Within r2SCAN-D4//ωB97X-D3(BJ), the reaction OsO3F(g) + e⁻ → OsO3(g) + F⁻(g) (remark: not checked against measurements) is found to have a thermochemical threshold energy at 0 K of -0.19 eV. the gas-phase reaction PCl2(NEtMe) → PCl2 + NEtMe was studied in ωB97M-V//PBE0-D3(BJ) (remark: not checked against measurements), where its bond dissociation enthalpy at 298 K equals 305.3 kJ/mol, its Gibbs energy of reaction at 298 K and 1 bar equals 248 kJ/mol, its Gibbs energy of reaction at 500 K and 1 bar equals 209 kJ/mol and its Gibbs energy of reaction at 700 K and 1 bar equals 171 kJ/mol. Within PW6B95-D3(BJ)//ωB97X-D3(BJ), the reactant complex of the gas-phase ligand exchange RuCl2(CO)3 + BH3 → RuHCl(CO)3 + BH2Cl (singlet) (remark: not checked against measurements) is found to have an enthalpy at 298 K relative to the separated reactants of -49.5 kJ/mol. Within PBEsol on r2SCAN+rVV10 geometries, a vacuum-separated Hf0.5Zr0.5O2 (010) slab containing 6 cation planes and constructed from the antipolar orthorhombic structure (space group Pbca) (indexing cell: 10.0 × 5.2 × 5.1 Å, cation order: alternating Hf/Zr planes, adsorbates: none) (remark: not checked against measurements) is found to have a surface energy (mean of both faces) of 1.70 J/m², an energy relative to the bulk monoclinic (P21/c) phase of 489.0 meV per cation, an energy of the crystal that it was cut from relative to the bulk monoclinic (P21/c) phase of 40.9 meV per cation and a magnitude of the difference between its faces' vacuum levels of 0.81 eV. Within rev-vdW-DF2, CHNH adsorbed on the Si-terminated TiSi(210) surface (b < c < a) is found to have a net Bader charge on the adsorbate of -1.34 e, a work function change on adsorption (one adsorbate per 0.97 nm²) of -0.33 eV and a highest harmonic wavenumber of the adsorbate of 3346 cm-1. LiCaSi2 [No. 62] (geometry optimized at the r²SCAN level, axis convention b < a < c) was studied in HSE06 + Boltzmann transport with a constant relaxation time (remark: the same calculation in r2SCAN missed its lab check on Hall coefficients for a constant mean free path; so anisotropic that a polycrystal's value can lie far from the mean), where its ordinary weak-field Hall coefficient at 295 K (negative if electron-like) (field along a) equals 5.13 ×10⁻¹⁰ m³/C, its ordinary weak-field Hall coefficient at 295 K (negative if electron-like) (field along b) equals 21.9 ×10⁻¹⁰ m³/C, its ordinary weak-field Hall coefficient at 295 K (negative if electron-like) (field along c) equals 4.65 ×10⁻¹⁰ m³/C and its ordinary weak-field Hall coefficient at 295 K (negative if electron-like) (averaged over directions) equals 10.5 ×10⁻¹⁰ m³/C. a (111)-oriented SrTiO3/SrZrO3 perovskite superlattice (period of 2 + 2 cation planes, relaxed to zero stress, Pc symmetry) was studied in r2SCAN+rVV10 (remark: not checked against measurements), where its largest displacement of O from its ideal site equals 0.46 Å. H migration by the interstitial mechanism in Hf [P63/mmc] was studied in r2SCAN+rVV10 on rescaled r2SCAN geometries (remark: the same calculation in r2SCAN missed its lab check on activation energies), where its migration barrier for diffusion in three dimensions (without zero-point energy) equals 0.51 eV and its migration barrier for diffusion in three dimensions (with zero-point energy from r2SCAN) equals 0.47 eV. Within PBEsol, La3HfSb5 [No. 193] (at the r2SCAN equilibrium geometry) (remark: without dispersion, so weakly bound layers or chains may lie too far apart) is found to have a product ρλ of resistivity and mean free path (constant mean free path, along a) of 75.2 ×10⁻¹⁶ Ω m², a product ρλ of resistivity and mean free path (constant mean free path, along c) of 19.9 ×10⁻¹⁶ Ω m² and a product ρλ of resistivity and mean free path (constant mean free path, from the conductivity's mean over directions) of 39.0 ×10⁻¹⁶ Ω m². Within RPBE//rev-vdW-DF2, the reaction CH3CC* + O* → CH2CC* + OH* on the Ru(0001) surface is found to have an activation barrier from the separately adsorbed reactants of 1.57 eV. surface dissociation of adsorbed B2 to 2 adsorbed B atoms on the aluminum-terminated (110) facet of Al3Ta was studied in harmonic transition-state theory on r2SCAN+rVV10//rev-vdW-DF2 (remark: the same calculation in rev-vdW-DF2 missed its lab check on barriers), where its log10 of the forward rate constant in s⁻¹ (200 °C) equals -11.4, its log10 of the forward rate constant in s⁻¹ (300 °C) equals -7.1, its log10 of the forward rate constant in s⁻¹ (400 °C) equals -4.0 and its log10 of the backward rate constant in s⁻¹ (300 °C, per site at unit coverages) equals 8.1. a wurtzite Al0.67Sc0.33N(0001) capacitor with short-circuited Al(111) electrodes (8 cation planes thick, ordered alloy with zigzag chains of the rarer cation, fcc Al strained to fit the film, abrupt single-domain model, with 2/3 N added for each outermost cation at its top interface, polarized away from the top interface) was studied in r2SCAN+rVV10 (remark: not checked against measurements; an electrode reconstructed), where its out-of-plane electric field in the film (negative if it opposes the polarization) equals 0.5 MV/cm. the aqueous cleavage of the Zr-O bond of Zr(OH)3-OZr(OH)3 (a cluster model of ZrO2) by water (helped by NH3) (3 further explicit waters, etchant at 1 mol/L, hydrolysis) was studied in r2SCAN-D4/SMD//B3LYP-D4 (remark: this method missed its lab check; rough, as its top isn't a saddle; the metal has fewer neighbors than in many solids, so may react far more easily than its film; the metal may hold too few waters; ωB97M-V's barriers on metals are below measured ones; forms with a further bridge, which can be much lower, were left out), where its Gibbs energy barrier at 25 °C (largest rise from the reactants or any minimum reached first) equals 38.4 kJ/mol and its log10 of the Eyring rate per bond in s⁻¹ (25 °C, 1 mol/L of etchant) equals 6.1. the gas-phase dissociative electron attachment e⁻ + Mo(NtBu)Br2 → Mo(NtBu)Br⁻ + Br was studied in r2SCAN-D4//ωB97X-D3(BJ) (remark: not checked against measurements), where its thermochemical threshold energy at 0 K equals 2.77 eV. Within DD-PBE0 on r2SCAN+rVV10 geometries, TiO2 in the rutile structure with Sc on 2 of the Ti sites and Li on 2 of the interstitial sites in 8 formula units (lowest-energy configuration found, zero stress, space group C2) (remark: not checked against measurements) is found to have a calculated band gap of 4.05 eV. A Ga atom (neighbours O at 1.83, 1.88 and 1.90 Å; H at 1.56 Å; nearest metal Zn at 2.95 Å; 1.56 Å from the defect) at an O vacancy holding two H (charge +2; as one H on metal and a hydroxyl; the missing O was bonded to 2 Ga and 2 Zn; nearest metals Ga at 1.8 Å, Zn at 2.6 Å, Zn at 2.9 Å, Ga at 3.0 Å and Zn at 3.1 Å) in a-Ga-Zn-O (cation ratio Ga:Zn = 1:1) was studied in r2SCAN ΔSCF (remark: not checked against measurements; a learned potential made the glass; without the cell's charged background, about 0.2 eV higher per unit of positive charge), where its core-level Ga 2p binding-energy shift (relative to its element's mean in the defect-free film) equals 0.07 eV.